Formula  Symmetry  Case  Theory  Remark  Result
cubic BaCaZnMg  F-43m  -  PET-OMat-S (machine-learned potential)  -  volume 32.6 Å^3/atom
orthorhombic CuC2N3  Cmcm  -  r2SCAN+D3(BJ)  -  volume 12.8 Å^3/atom
B3NP2  Imm2  -  DFT-HSE06  -  computed minimum direct band gap 2.074 eV
cubic Mg2Sc6O  Fm-3m  -  DFT-r2SCAN  without LO-TO splitting  highest Γ-point phonon frequency 357 cm⁻¹
MgPtPd2  P4/mmm  +2% biaxial strain in the (001) plane  DFT-r2SCAN  without LO-TO splitting  highest Γ-point phonon frequency 258 cm⁻¹
Ta2Nb2VN5  P3m1  -  PET-OMAD-S (machine-learned potential)  -  G_VRH 204.0 GPa; aggregate Young's modulus Y (VRH) 502.0 GPa; elastic stiffness c11 557.9 GPa; elastic stiffness c12 173.8 GPa; elastic stiffness c13 154.9 GPa; elastic stiffness c33 722.6 GPa
orthorhombic BaAgSnSb  Cmcm  using the BaCuSnSb cell parameters  rMS-RPBEl  -  computed energy band gap 0.00 eV
tetragonal CaAu2AlS4  I-42m  -  DFT-r2SCAN  -  mass per unit volume 5.937 g/cc; mean NN distance 2.407 angstrom; a-axis lattice constant 6.818 angstrom; unit cell dimension c 7.090 angstrom; mean distance between the gold site and the 4 closest atoms 2.516 angstrom